trigonal TaTiMoAl₈Ni (space group P3m1)
functional: DFT-PBEsol
density of states within about 0.4 eV of the Fermi level: 0.424 states/eV per atom
energy of mixing from Ta2MoAl8Ni and Ti2MoAl8Ni in the P3m1 structure: -6.407 meV/atom

cubic potassium hexabromoosmate (space group Fm-3m), neutral hydrogen interstitial defect (Hᵢ), periodic cell with 36 atoms
functional: DFT-r2SCAN
density of states within about 0.4 eV of the Fermi level: 0.371 states/eV per atom
spin polarisation near the Fermi level: -99.02 %
net spin moment of the cell: 9 μB
largest spin moment on one atom: 1.568 μB

delta-hafnium nitride, arsenic replacing nitrogen (AsN), 1 in every 27 substituted
functional: DFT-r2SCAN
density of states within about 0.4 eV of the Fermi level: 0.291 states/eV per atom

tetragonal BaPd₄SnP₂ (space group P4/mmm)
functional: MS0
density of states within about 0.4 eV of the Fermi level: 0.545 states/eV per atom

HfZrNb2Sn2 (space group Fmm2)
functional: r2SCAN+D3(BJ)-ATM
density of states within about 0.4 eV of the Fermi level: 0.546 states/eV per atom

(100)-oriented orthorhombic AuSb surface (space group Pnma), thickness t = 12.3 Å
functional: optB86b-vdW
density of states within about 0.4 eV of the Fermi level: 0.463 states/eV per atom

Heusler Rh₂CuSn
functional: r2SCAN+SOC
density of states within about 0.4 eV of the Fermi level: 0.435 states/eV per atom

Ti3Nb2Cr2 (space group C2/m)
functional: DFT-PBEsol
density of states within about 0.4 eV of the Fermi level: 1.297 states/eV per atom

cubic CuMnFe₄O₈ (space group F-43m)
functional: DFT-r2SCAN
density of states within about 0.4 eV of the Fermi level: 0.451 states/eV per atom
spin polarisation near the Fermi level: 62.34 %
largest spin moment on one atom: 4.064 μB

tetragonal YZrN₂ (space group P4/mmm)
functional: DFT-PBEsol
density of states within about 0.4 eV of the Fermi level: 0.235 states/eV per atom

hexagonal Ti₅Ta (space group P-62m), molybdenum replacing tantalum (MoTa), 1 in every 6 substituted
functional: HISS
density of states within about 0.4 eV of the Fermi level: 0.855 states/eV per atom

cubic InAu (space group Pm-3m)
functional: DFT-PBEsol
density of states within about 0.4 eV of the Fermi level: 0.403 states/eV per atom
energy of mixing from Au and In in the Im-3m structure: -121.7 meV/atom